DFT results

| compound | space group | method | remark | formation energy [eV per atom] | measured |
|---|---|---|---|---|---|
| SrAu5 | P6/mmm | revPBE | doubtful: it includes the strain energy of another functional's geometry | -0.45 | - |
| K2BaMgP2O8 | P-3m1 | LDA | doubtful: it includes the strain energy of another functional's geometry | -2.88 | - |
| LiPbVF6 | P-31c | PBE+U | - | -3.07 | - |
| Hf2Zr3O10 | I4/mmm | PBEsol | - | -3.56 | - |
| Ta2Nb3C5 | C2/m | r2SCAN | - | -0.72 | - |
| TiNbMo2 | P2/m | PET-OMAD-S (machine-learned potential) | - | -0.08 | - |
| MgBi2 | P6/mmm | SevenNet-l3i5 (machine-learned potential) | - | 0.07 | - |
| TaReS2Se2 | P-6m2 | PET-OMat-S (machine-learned potential) | doubtful: it includes the strain energy of another functional's geometry | -0.50 | - |
| HfO2 | P42/nmc | SCAN | - | -3.88 | HfO2 (monoclinic, P21/c): formation enthalpy = -1113 kJ/mol (298 K) |
| Pb2SnTiO6 | P4/mmm | vdW-DF2 | doubtful: it includes the strain energy of another functional's geometry | -2.04 | - |
| ScBN2 | P-3m1 | LDA | doubtful: it includes the strain energy of another functional's geometry | -0.70 | - |
| GaAl3O6 | R-3 | r2SCAN+D3(BJ) | doubtful: it includes the strain energy of another functional's geometry | -2.95 | - |
| Ta4C3Si | P63/mmc | PET-MAD-S 1.6 (machine-learned potential) | - | -0.69 | - |
| TaV2Si3C6 | P3m1 | r2SCAN | doubtful: it includes the strain energy of another functional's geometry | -0.15 | - |
| KSrZrNbO6 | P42/mmc | r2SCAN | - | -3.23 | - |
| Al5InWO12 | P1 | PBEsol | doubtful: it includes the strain energy of another functional's geometry | -2.57 | - |